First-principles data

Q: What does r2SCAN meta-GGA give for D03 Ta3W (absolute temperature 600 K)?
A: The cubic anharmonic force as a percentage of the harmonic force at classical thermal displacements is 13, the percent of heat-carrying phonon scattering due to four-phonon processes is 23 and the percentage of κ_lat carried by phonon coherences is 1.

Task: estimate the r²SCAN+U result for Mn2VSbO6 [P21/c] (absolute temperature 600 K).
Answer: cubic anharmonic force as a percentage of the harmonic force at classical thermal displacements 22, percent of heat-carrying phonon scattering due to four-phonon processes 25 and percentage of κ_lat carried by phonon coherences 32

Q: What does r²SCAN+U give for K2Zn4Mn2Si4O15 [Imm2] (absolute temperature 300 K)?
A: The cubic anharmonic force as a percentage of the harmonic force at classical thermal displacements is 16, the percent of heat-carrying phonon scattering due to four-phonon processes is 27 and the percentage of κ_lat carried by phonon coherences is 39.

Task: estimate the r²SCAN+rVV10 result for laitakarite (Bi4Se3) [R-3m] (at 300 K).
Answer: cubic anharmonic force as a percentage of the harmonic force at classical thermal displacements 21, percent of heat-carrying phonon scattering due to four-phonon processes 12 and percentage of κ_lat carried by phonon coherences 8

Q: What does r²SCAN+rVV10 give for In2Se5 [I4/m] (at 300 K)?
A: The cubic anharmonic force as a percentage of the harmonic force at classical thermal displacements is 18, the percent of heat-carrying phonon scattering due to four-phonon processes is 13 and the percentage of κ_lat carried by phonon coherences is 4.

Q: What does r²SCAN+rVV10 give for diantimony trisulfide [P21/c] (absolute temperature 600 K)?
A: The cubic anharmonic force as a percentage of the harmonic force at classical thermal displacements is 25, the percent of heat-carrying phonon scattering due to four-phonon processes is 17 and the percentage of κ_lat carried by phonon coherences is 17.

Q: What does r²SCAN+rVV10 give for Ca4P2Te [Fd-3m] (at 300 K)?
A: The cubic anharmonic force as a percentage of the harmonic force at classical thermal displacements is 21, the percent of heat-carrying phonon scattering due to four-phonon processes is 5 and the percentage of κ_lat carried by phonon coherences is 11.

Q: What does r²SCAN+U give for SrNiP2O7 [P21/c] (at 600 K)?
A: The cubic anharmonic force as a percentage of the harmonic force at classical thermal displacements is 19, the percent of heat-carrying phonon scattering due to four-phonon processes is 18 and the percentage of κ_lat carried by phonon coherences is 38.

Q: What does r²SCAN+U give for FeScIrO6 [P-31c] (absolute temperature 300 K)?
A: The cubic anharmonic force as a percentage of the harmonic force at classical thermal displacements is 15, the percent of heat-carrying phonon scattering due to four-phonon processes is 4 and the percentage of κ_lat carried by phonon coherences is 7.

Q: What does r2SCAN meta-GGA give for Li2Ag3PuO6 [C2/m] (absolute temperature 300 K)?
A: The cubic anharmonic force as a percentage of the harmonic force at classical thermal displacements is 17, the percent of heat-carrying phonon scattering due to four-phonon processes is 20 and the percentage of κ_lat carried by phonon coherences is 5.

Q: What does r2SCAN meta-GGA give for monoclinic wolframite-type cupric tungstate (absolute temperature 600 K)?
A: The cubic anharmonic force as a percentage of the harmonic force at classical thermal displacements is 20, the percent of heat-carrying phonon scattering due to four-phonon processes is 16 and the percentage of κ_lat carried by phonon coherences is 14.

Task: estimate the r²SCAN+rVV10 result for BaS3 [P21212] (at 300 K).
Answer: cubic anharmonic force as a percentage of the harmonic force at classical thermal displacements 24, percent of heat-carrying phonon scattering due to four-phonon processes 13 and percentage of κ_lat carried by phonon coherences 17

Q: What does r2SCAN meta-GGA give for AcHS [P63/mmc] (at 600 K)?
A: The cubic anharmonic force as a percentage of the harmonic force at classical thermal displacements is 23, the percent of heat-carrying phonon scattering due to four-phonon processes is 13 and the percentage of κ_lat carried by phonon coherences is 3.

Q: What does r²SCAN+U give for BaFe2(P2O7)2 [C2/c] (at 600 K)?
A: The cubic anharmonic force as a percentage of the harmonic force at classical thermal displacements is 18, the percent of heat-carrying phonon scattering due to four-phonon processes is 24 and the percentage of κ_lat carried by phonon coherences is 62.

Task: estimate the r²SCAN+rVV10 result for YAlSe3 [Cmc21] (absolute temperature 600 K).
Answer: cubic anharmonic force as a percentage of the harmonic force at classical thermal displacements 27, percent of heat-carrying phonon scattering due to four-phonon processes 16 and percentage of κ_lat carried by phonon coherences 7

Task: estimate the r²SCAN+rVV10 result for Ba2TeF2 [I4/mmm] (absolute temperature 600 K).
Answer: cubic anharmonic force as a percentage of the harmonic force at classical thermal displacements 30, percent of heat-carrying phonon scattering due to four-phonon processes 20 and percentage of κ_lat carried by phonon coherences 6

Task: estimate the r²SCAN+U result for Sr3NiPtO6 [R-3c] (absolute temperature 300 K).
Answer: cubic anharmonic force as a percentage of the harmonic force at classical thermal displacements 15, percent of heat-carrying phonon scattering due to four-phonon processes 7 and percentage of κ_lat carried by phonon coherences 16

Task: estimate the r²SCAN+rVV10 result for AuTe2S [P-1] (absolute temperature 300 K).
Answer: cubic anharmonic force as a percentage of the harmonic force at classical thermal displacements 23, percent of heat-carrying phonon scattering due to four-phonon processes 12 and percentage of κ_lat carried by phonon coherences 11

Task: estimate the r²SCAN+U result for Na3Li3Fe2F12 [Ia-3d] (at 300 K).
Answer: cubic anharmonic force as a percentage of the harmonic force at classical thermal displacements 23, percent of heat-carrying phonon scattering due to four-phonon processes 13 and percentage of κ_lat carried by phonon coherences 51

Q: What does r²SCAN+U give for W(PO4)F [C2/c] (absolute temperature 600 K)?
A: The cubic anharmonic force as a percentage of the harmonic force at classical thermal displacements is 19, the percent of heat-carrying phonon scattering due to four-phonon processes is 36 and the percentage of κ_lat carried by phonon coherences is 23.

Q: What does r²SCAN+U give for BaMnB2O5 [P21/c] (absolute temperature 300 K)?
A: The cubic anharmonic force as a percentage of the harmonic force at classical thermal displacements is 14, the percent of heat-carrying phonon scattering due to four-phonon processes is 7 and the percentage of κ_lat carried by phonon coherences is 13.

Q: What does r2SCAN meta-GGA give for B1 lutetium(III) nitride (absolute temperature 600 K)?
A: The cubic anharmonic force as a percentage of the harmonic force at classical thermal displacements is 16, the percent of heat-carrying phonon scattering due to four-phonon processes is 18 and the percentage of κ_lat carried by phonon coherences is 2.

Task: estimate the r2SCAN meta-GGA result for LaYZn2As2O2 [P4mm] (absolute temperature 300 K).
Answer: cubic anharmonic force as a percentage of the harmonic force at classical thermal displacements 18, percent of heat-carrying phonon scattering due to four-phonon processes 8 and percentage of κ_lat carried by phonon coherences 4

Task: estimate the r2SCAN meta-GGA result for InHf3F15 [R-3c] (absolute temperature 600 K).
Answer: cubic anharmonic force as a percentage of the harmonic force at classical thermal displacements 23, percent of heat-carrying phonon scattering due to four-phonon processes 28 and percentage of κ_lat carried by phonon coherences 50

Task: estimate the r2SCAN meta-GGA result for HfO2 [Pbca] (at 300 K).
Answer: cubic anharmonic force as a percentage of the harmonic force at classical thermal displacements 12, percent of heat-carrying phonon scattering due to four-phonon processes 3 and percentage of κ_lat carried by phonon coherences 5

Task: estimate the r2SCAN meta-GGA result for Co2MnSe4 [C2/m] (absolute temperature 300 K).
Answer: cubic anharmonic force as a percentage of the harmonic force at classical thermal displacements 19, percent of heat-carrying phonon scattering due to four-phonon processes 6 and percentage of κ_lat carried by phonon coherences 4

Q: What does r2SCAN meta-GGA give for Zr4O5N2 [I4cm] (at 300 K)?
A: The cubic anharmonic force as a percentage of the harmonic force at classical thermal displacements is 11, the percent of heat-carrying phonon scattering due to four-phonon processes is 4 and the percentage of κ_lat carried by phonon coherences is 16.

Q: What does r2SCAN meta-GGA give for PbMgO3 [R3c] (absolute temperature 600 K)?
A: The cubic anharmonic force as a percentage of the harmonic force at classical thermal displacements is 23, the percent of heat-carrying phonon scattering due to four-phonon processes is 7 and the percentage of κ_lat carried by phonon coherences is 9.

Q: What does r2SCAN meta-GGA give for MgRh2SnO6 [R3] (absolute temperature 300 K)?
A: The cubic anharmonic force as a percentage of the harmonic force at classical thermal displacements is 14, the percent of heat-carrying phonon scattering due to four-phonon processes is 2 and the percentage of κ_lat carried by phonon coherences is 0.00.

Q: What does r2SCAN meta-GGA give for BaGaGeH [P3m1] (absolute temperature 300 K)?
A: The cubic anharmonic force as a percentage of the harmonic force at classical thermal displacements is 21, the percent of heat-carrying phonon scattering due to four-phonon processes is 7 and the percentage of κ_lat carried by phonon coherences is 1.

Task: estimate the r²SCAN+rVV10 result for ZnInAlTeSe3 [P1] (absolute temperature 300 K).
Answer: cubic anharmonic force as a percentage of the harmonic force at classical thermal displacements 19, percent of heat-carrying phonon scattering due to four-phonon processes 8 and percentage of κ_lat carried by phonon coherences 1

Q: What does r²SCAN+U give for FeGeF6 [P-1] (absolute temperature 600 K)?
A: The cubic anharmonic force as a percentage of the harmonic force at classical thermal displacements is 24, the percent of heat-carrying phonon scattering due to four-phonon processes is 26 and the percentage of κ_lat carried by phonon coherences is 25.